Task: estimate the vdW-DF2 result for monoclinic NiPtFe3Co (Pm) (remark: doubtful: it includes the strain energy of another functional's geometry).
Answer: E_form 0.0 eV/atom

Task: estimate the r2SCAN meta-GGA result for cubic PbPdTi (F-43m).
Answer: bulk modulus B0 119 GPa